With r2SCAN+rVV10, we obtain for a neutral Te vacancy in BaPTe3 in P21/c (site 4e at 0.14 0.2 0.96, Te-rich) an unrelaxed defect formation energy of 1.01 eV and a ΔM_net of 0.0 μB. With r2SCAN+rVV10, we obtain for a neutral S vacancy in orthorhombic SiS2 in Ibam (S-rich) an unrelaxed defect formation energy of 3.43 eV and a ΔM_net of 0.0 μB. With r2SCAN, we obtain for a neutral vacant nickel site in tetragonal ZrNi2Si2 in #139 (Ni-rich) an unrelaxed defect formation energy of 1.68 eV and a ΔM_net of 0.0 μB. With r2SCAN, we obtain for a neutral vacant magnesium site in hexagonal MgAuGa in #189 (Mg-rich) an unrelaxed defect formation energy of 1.60 eV. With r2SCAN, we obtain for a neutral N vacancy in Zr3AlN in Cmcm (N-rich) an unrelaxed defect formation energy of 5.02 eV and a ΔM_net of 0.0 μB. With r2SCAN, we obtain for a neutral vacant yttrium site in tetragonal Y2CoIn8 in #123 (Y-rich) an unrelaxed defect formation energy of 2.60 eV and a ΔM_net of 0.2 μB. With r2SCAN, we obtain for a neutral vacant gadolinium site in orthorhombic Gd5Lu3O12 in #24 (site 4b at 0.25 0.97 0, Gd-rich) an unrelaxed defect formation energy of 14.80 eV and a ΔM_net of 6 μB. Calculations on a neutral vacant calcium site in tetragonal CaPdBN in #129 (Ca-rich) with r2SCAN yield an unrelaxed defect formation energy of 4.56 eV and a ΔM_net of 0.0 μB. Calculations on a neutral Ge vacancy in SnGe3 in P-4m2 (site 2g at 0 0.5 0.27, Ge-rich) with r2SCAN yield an unrelaxed defect formation energy of 2.64 eV. Calculations on a neutral vacant zinc site in cubic CdZn3Te4 in #215 (Zn-rich) with r2SCAN+rVV10 yield an unrelaxed defect formation energy of 2.80 eV and a ΔM_net of 0.0 μB. Calculations on a neutral vacant bismuth site in tetragonal BiOSe in #139 (Bi-rich) with r2SCAN yield an unrelaxed defect formation energy of 4.64 eV. Calculations on a neutral vacant iron site in monoclinic FeGe (site 2c at 0 0 0.5, Fe-rich) with r2SCAN yield an unrelaxed defect formation energy of 0.65 eV and a ΔM_net of -2 μB. With r2SCAN, we obtain for a neutral vacant copper site in paramelaconite (Cu4O3) (site 8d at 0 0 0.5, Cu-rich) an unrelaxed defect formation energy of 1.21 eV. Calculations on a neutral vacant aluminum site in tetragonal Zn9Ga2Al in #123 (Al-rich) with r2SCAN yield an unrelaxed defect formation energy of 0.53 eV. Calculations on a neutral vacant lutetium site in monoclinic Lu2WO6 in #13 (site 4g at 0.3 0.32 0.92, Lu-rich) with r2SCAN yield an unrelaxed defect formation energy of 15.70 eV and a ΔM_net of 1 μB. Calculations on a neutral Cu vacancy in Ti3Cu3O in Fd-3m (site 16c at 0 0 0, Cu-rich) with r2SCAN yield an unrelaxed defect formation energy of 1.76 eV and a ΔM_net of 0.1 μB.